{"compound": "Ba2RuNbO6", "space_group": "P4/mmm", "system": "at 7.5 GPa", "method": "LDA", "DOS within ~0.2 eV of EF [states/eV per atom]": 0.429, "electron spin polarization in an energy window around EF [%]": -2.82, "largest single-site spin moment (m_max) [μB]": 0.277}
{"compound": "Ni4FeRu3", "space_group": "R-3m", "system": "at 7.5 GPa", "method": "PBE", "DOS within ~0.2 eV of EF [states/eV per atom]": 1.442, "electron spin polarization in an energy window around EF [%]": -12.08, "largest single-site spin moment (m_max) [μB]": 2.382}